Calculated properties

At the HSE03 level, a neutral copper-site vacancy (next to 6 Al and 3 Y) in AlCuY (space group P6̄2m) (27-atom cell) shows a density of states within about 0.4 eV of the Fermi level of 0.489 states/eV per atom.

At the HSE06 hybrid DFT level, CuPb₂O₂F₂ (space group Fmmm) shows a density of states within about 0.4 eV of the Fermi level of 0.096 states/eV per atom.

According to DFT (PBEsol), Ti3WNi2 (space group P4/mmm) has a formation energy of -0.3 eV/atom.

According to HISS, In₂Sb₂Se₃Te₃ (space group P1) has a density of states within about 0.2 eV of the Fermi level of 0.159 states/eV per atom.

According to r2SCAN meta-GGA, Ni₅CoPdMn (space group Amm2) has a volume of 12 Å³/atom.

At the DFT-LDA level, the lunar caustic (001) surface (space group P2₁2₁2) (10.2 Å film) shows a computed band gap of 2.1 eV.

At the BLYP level, the (100) surface of PdAu2Zn6 (space group C2/m) (8.3 Å film) (remark: doubtful) shows a density of states within about 0.2 eV of the Fermi level of 0.372 states/eV per atom.

At the r2SCAN meta-GGA level, Tl₂PdCl₆ (space group Fm3̄m) shows a formation energy of -0.9 eV/atom.